| Crystal | Space group | Method | Result |
|---|---|---|---|
| HfTiSi | #139 | MACE-MPA-0 (machine-learned potential) | formation energy from the elements -0.74 eV/atom |
| Cs3F2Cl | #164 | r²SCAN+SOC | calculated direct band gap 5.534 eV |